First-principles data

| formula | symmetry | system | functional | magnetization M [Bohr magnetons per atom] |
|---|---|---|---|---|
| rhombohedral Mn-Fe-Co-Ga compound MnFeCo4Ga2 | R-3m, #166 | R-3m-type order, 100% pairs of dissimilar atoms | r2SCAN | 1.23 |
| trigonal Mo-Co-Sn compound Mo3Co4Sn2 | P-3m1, #164 | - | r2SCAN | 0.80 |